Simulation summary

Task: estimate the HSE06 + SOC result for free holes in elpasolite Rb₂KGaF₆ in No. 225 (remark: The holes are so heavy that they may hop rather than move in bands, which the calculation assumes).
Answer: absolute Seebeck coefficient S(T = 600 K) at doping level N = 1e+18 cm⁻³ 903 uV/K, absolute Seebeck coefficient S(T = 600 K) at doping level N = 1e+19 cm⁻³ 705 uV/K, absolute Seebeck coefficient S(T = 600 K) at doping level N = 1e+20 cm⁻³ 507 uV/K and absolute Seebeck coefficient S(T = 600 K) at doping level N = 1e+21 cm⁻³ 308 uV/K

Task: estimate the r²SCAN + SOC result for free holes in monoclinic germanium monophosphide in No. 12 (remark: The undoped crystal's own electrons and holes change the coefficient by 10 μV/K or more up to 10¹⁹ per cm³ at 900 K, and the second set's often at heavier doping and lower temperature too. Those values hang on the gap, and on giving electrons and holes the same relaxation time. r2SCAN usually makes a gap too narrow. HSE06 gives these bands a gap of 1.10 eV).
Answer: absolute Seebeck coefficient S(T = 600 K) at doping level N = 1e+18 cm⁻³ 551 uV/K, absolute Seebeck coefficient S(T = 600 K) at doping level N = 1e+19 cm⁻³ 359 uV/K, absolute Seebeck coefficient S(T = 600 K) at doping level N = 1e+20 cm⁻³ 172 uV/K and absolute Seebeck coefficient S(T = 600 K) at doping level N = 1e+21 cm⁻³ 38 uV/K

Q: What does r²SCAN + SOC give for electrons in the conduction band of LaOSe in No. 64 (remark: The undoped crystal's own electrons and holes change the coefficient by 10 μV/K or more up to 10¹⁹ per cm³ at 900 K, and the second set's often at heavier doping and lower temperature too. Those values hang on the gap, and on giving electrons and holes the same relaxation time. r2SCAN usually makes a gap too narrow. HSE06 gives these bands a gap of 1.38 eV)?
A: The absolute Seebeck coefficient S(T = 600 K) at doping level N = 1e+18 cm⁻³ is -759 uV/K, the absolute Seebeck coefficient S(T = 600 K) at doping level N = 1e+19 cm⁻³ is -564 uV/K, the absolute Seebeck coefficient S(T = 600 K) at doping level N = 1e+20 cm⁻³ is -365 uV/K and the absolute Seebeck coefficient S(T = 600 K) at doping level N = 1e+21 cm⁻³ is -164 uV/K.

Task: estimate the HSE06 + SOC result for free holes in NaOH·H₂O in No. 61 (remark: The holes are so heavy that they may hop rather than move in bands, which the calculation assumes).
Answer: absolute Seebeck coefficient S(T = 600 K) at doping level N = 1e+18 cm⁻³ 902 uV/K, absolute Seebeck coefficient S(T = 600 K) at doping level N = 1e+19 cm⁻³ 704 uV/K, absolute Seebeck coefficient S(T = 600 K) at doping level N = 1e+20 cm⁻³ 506 uV/K and absolute Seebeck coefficient S(T = 600 K) at doping level N = 1e+21 cm⁻³ 309 uV/K

Task: estimate the r²SCAN + SOC result for electrons in the conduction band of Tl₃BSe₃ in No. 11 (remark: The undoped crystal's own electrons and holes change the coefficient by 10 μV/K or more up to 10¹⁸ per cm³ at 900 K, and the second set's often at heavier doping and lower temperature too. Those values hang on the gap, and on giving electrons and holes the same relaxation time. r2SCAN usually makes a gap too narrow. HSE06 gives these bands a gap of 1.10 eV).
Answer: absolute Seebeck coefficient S(T = 600 K) at doping level N = 1e+18 cm⁻³ -600 uV/K, absolute Seebeck coefficient S(T = 600 K) at doping level N = 1e+19 cm⁻³ -402 uV/K, absolute Seebeck coefficient S(T = 600 K) at doping level N = 1e+20 cm⁻³ -209 uV/K and absolute Seebeck coefficient S(T = 600 K) at doping level N = 1e+21 cm⁻³ -59 uV/K

Q: What does HSE06 + SOC give for electrons in the conduction band of Sn₂SeS in No. 31?
A: The absolute Seebeck coefficient S(T = 600 K) at doping level N = 1e+18 cm⁻³ is -478 uV/K, the absolute Seebeck coefficient S(T = 600 K) at doping level N = 1e+19 cm⁻³ is -285 uV/K, the absolute Seebeck coefficient S(T = 600 K) at doping level N = 1e+20 cm⁻³ is -141 uV/K and the absolute Seebeck coefficient S(T = 600 K) at doping level N = 1e+21 cm⁻³ is -74 uV/K.

Q: What does r²SCAN + SOC give for holes in Re2SbO6 in C2/c (remark: The undoped crystal's own electrons and holes change the coefficient by 10 μV/K or more up to 10²¹ per cm³ at 300 K, up to 10²¹ at 600 K and up to 10²¹ at 900 K, and the second set's often at heavier doping and lower temperature too. Those values, of which some even have their sign reversed, hang on the overlap, and on giving electrons and holes the same relaxation time. r2SCAN can close a real gap. HSE06 gives these bands no gap)?
A: The absolute Seebeck coefficient S(T = 600 K) at doping level N = 1e+18 cm⁻³ is -14 uV/K, the absolute Seebeck coefficient S(T = 600 K) at doping level N = 1e+19 cm⁻³ is -14 uV/K, the absolute Seebeck coefficient S(T = 600 K) at doping level N = 1e+20 cm⁻³ is -15 uV/K and the absolute Seebeck coefficient S(T = 600 K) at doping level N = 1e+21 cm⁻³ is -23 uV/K.

Q: What does r²SCAN + SOC give for free holes in strontium zinc fluoride SrZnF₄ in No. 88 (remark: The holes are so heavy that they may hop rather than move in bands, which the calculation assumes)?
A: The absolute Seebeck coefficient S(T = 600 K) at doping level N = 1e+18 cm⁻³ is 857 uV/K, the absolute Seebeck coefficient S(T = 600 K) at doping level N = 1e+19 cm⁻³ is 659 uV/K, the absolute Seebeck coefficient S(T = 600 K) at doping level N = 1e+20 cm⁻³ is 461 uV/K and the absolute Seebeck coefficient S(T = 600 K) at doping level N = 1e+21 cm⁻³ is 263 uV/K.